Calculated properties

| crystal | space group | case | theory | remark | result |
|---|---|---|---|---|---|
| MnFeGe | Pnma | Si$_{Ge}$ defect, 25% Si doping | PBEsol+DMFT | - | maximum dynamically screened moment of a d shell in the paramagnetic state 2.911 Bohr magnetons; highest instantaneous on-site magnetic moment of the d electrons 3.203 Bohr magnetons |
| AlNa2ScSe4 | No. 10 | - | PBEsol | - | volume per atom 21.7 A^3/atom |
| C11b Ti$_{2}$Pd | - | Pt$_{Pd}$ defect, substituted fraction x = 1/9 | HSE06 | - | DOS near E$_{F}$ (about ±0.4 eV) 0.499 states/eV per atom |
| (101)-oriented Ta$_{5}$Mo$_{4}$Pt surface | P4/mmm | 9.5 Å thick film | r²SCAN | - | DOS near E$_{F}$ (about ±0.2 eV) 0.796 states/eV per atom |
| Pd$_{2}$Al | Pnma | Au$_{Al}$ defect, substituted fraction x = 1/8 | SevenNet-0 (machine-learned potential) | - | energy of substitution 2.09 eV |
| (100)-oriented MgPt$_{5}$Ag$_{2}$ surface | I4/mmm | 5.9 Å thick film | PBEsol | - | DOS near E$_{F}$ (about ±0.2 eV) 0.926 states/eV per atom |
| Ca$_{6}$HfSe$_{2}$S$_{6}$ | Fm$\bar{3}$m | - | r²SCAN | - | calculated electronic band gap 2.67 eV |
| monoclinic In$_{2}$Ge$_{2}$O$_{7}$ | - | B$_{Ge}$ defect, substituted fraction x = 1/6 | r²SCAN+D3(BJ)-ATM | - | energy of substitution 0.93 eV |
| half-Heusler TiNiSb | - | Bi$_{Sb}$ defect, substituted fraction x = 1/8 | PBEsol | - | DOS near E$_{F}$ (about ±0.4 eV) 1.266 states/eV per atom |
| ordered NbSnS$_{3.5}$Se$_{0.5}$ | P3m1 | neutral v$_{Nb}$ defect (next to 3 S and 3 Se), 36-atom cell, chemical potentials of the pure elements | r²SCAN+D3(BJ) | - | defect formation enthalpy ΔH$_{f}$ 4.43 eV |
| Ti$_{2}$VAu | P4$_{2}$/mmc | neutral vanadium-on-Ti antisite defect, 32-atom cell, chemical potentials of the pure elements | HSE06 | doubtful: it includes the strain energy of another functional's geometry | defect formation enthalpy ΔH$_{f}$ 0.38 eV |
| Pb4CdS3Se2 | R3m | - | SevenNet-0 (machine-learned potential) | - | volume per atom 26.9 A^3/atom |